Simulation summary

compound, symmetry, functional, remark, incompressibility [GPa]
FeMgRbCsH₆, P3m1, PBEsol, -, 22
V2ZrTiSi4, Pm, PET-OMAD-S (machine-learned potential), -, 156
Nb2MnAu9, P4/mmm, HSE06, doubtful, 142
Y-Ti-Mn compound YTi₄Mn₅, P4/mmm, PET-OMat-S (machine-learned potential), -, 94
PdCo2PtIn2, P3m1, r2SCAN, -, 129
Li2MgSn, F-43m, SevenNet-0 (machine-learned potential), -, 32
potassium vanadium selenide KVSe₂, P6₃/mmc, PBEsol, -, 61
In3S4, C2/m, PET-OMat-S (machine-learned potential), -, 42
Y-Sn compound YSn₂, P6/mmm, SevenNet-0 (machine-learned potential), doubtful: it relaxed to a cell whose proportions differ from the given one's by over 8%, 49
AgZn5, P-62m, HSE12s, -, 79
hafnium iron platinum silicide HfFePtSi₂, I4̄m2, PET-OMat-S (machine-learned potential), -, 186
cesium lithium bismuth chloride Cs₂LiBiCl₆, Fm3̄m, vdW-DF-cx, -, 23